First-principles data

According to r2SCAN, sodium hydroxide (NaOH) (Pbcm) has a net magnetic moment μ of 0.00 μ_B/atom.

According to r2SCAN, BaPd4P4 (I4/m) has a net magnetic moment μ of 0.00 μ_B/atom.

At the r2SCAN level, B2 rhodium aluminide (Pm-3m) shows a net magnetic moment μ of 0.00 μ_B/atom.

According to r2SCAN, NaBe4TaO7 (F-43m) has a net magnetic moment μ of 0.00 μ_B/atom.

At the HSE06+D3 level, Hf5Se2S13 (P21/m) shows a net magnetic moment μ of 0.00 μ_B/atom.

At the r2SCAN level, AgAlS2 (P3m1) shows a net magnetic moment μ of 0.00 μ_B/atom.

According to r2SCAN, ZrNi4P2 (P42/mnm) has a net magnetic moment μ of 0.00 μ_B/atom.

At the r2SCAN+rVV10 level, AuInSnTe4 (I-4) shows a net magnetic moment μ of 0.00 μ_B/atom.

According to r2SCAN+rVV10, Zr5Sb4 (P63/mcm) has a net magnetic moment μ of 0.00 μ_B/atom.

At the r2SCAN+D4 level, Ti(SCN)2Cl2 (P2/c) shows a net magnetic moment μ of 0.00 μ_B/atom.

At the r2SCAN level, ThCoBN (P4/nmm) shows a net magnetic moment μ of 0.00 μ_B/atom.

At the r2SCAN level, palladium dioxide (PdO2) (Pnnm) shows a net magnetic moment μ of 0.00 μ_B/atom.

At the r2SCAN level, Cs2BrClF2 (I4mm) shows a net magnetic moment μ of 0.00 μ_B/atom.

According to r2SCAN, Ba3AsN (Pnma) has a net magnetic moment μ of 0.00 μ_B/atom.

According to r2SCAN+rVV10, KSn(SO4)F (P-1) has a net magnetic moment μ of 0.00 μ_B/atom.

At the r2SCAN level, zirconium vanadate (ZrV2O7) (P21/c) shows a net magnetic moment μ of 0.00 μ_B/atom.

According to r2SCAN+rVV10, Ba3Hg3Si2O8 (C2/m) has a net magnetic moment μ of 0.00 μ_B/atom.

According to r2SCAN, KPt(CN)3 (C2) has a net magnetic moment μ of 0.00 μ_B/atom.

At the r2SCAN+rVV10 level, NaInSiO4 (Pnma) shows a net magnetic moment μ of 0.00 μ_B/atom.

According to r2SCAN, Li3AuO (Pm-3m) has a net magnetic moment μ of 0.00 μ_B/atom.

At the r2SCAN+rVV10 level, Rb2KTlCl4 (R-3m) shows a net magnetic moment μ of 0.00 μ_B/atom.

At the optB86b-vdW level, Li2Cu3H (P-3m1) shows a net magnetic moment μ of 0.00 μ_B/atom.

According to r2SCAN, ScCoSi (Pnma) has a net magnetic moment μ of 0.00 μ_B/atom.

According to r2SCAN+D4, bismuth telluroiodide (BiTeI) (C2/m) has a net magnetic moment μ of 0.00 μ_B/atom.